Calculated properties

crystal	system	method	remark	pre-reaction adsorption energy, negative for a bound state [eV]
Si(100)-(2×1), with one Cl on each dimer atom	etch step (*Si)SiCl3 + HCl(g) → *SiH + SiCl4(g) (HCl breaking the last Si-Si back bond; once the site has reacted with 2 HCl), 1.18 nm² cell	HSE06-D3(BJ)//r²SCAN+rVV10	not checked against measurements; includes the strain of a crowded layer	-0.17